Calculated properties

Pb2TeCl2 (space group R-3m) by HSE -> theoretical direct gap Eg,dir 2.391 eV
calcite calcium carbonate (space group No. 167), biaxial ε∥ = +2.25%, (10-10) plane by HSE -> theoretical direct gap Eg,dir 7.192 eV
ordered Ga₀.₅Al₀.₅Sb (space group No. 156) by GGA-PBEsol -> theoretical direct gap Eg,dir 0.168 eV
AsBiTe₃ (space group No. 11) by HSE -> theoretical direct gap Eg,dir 1.152 eV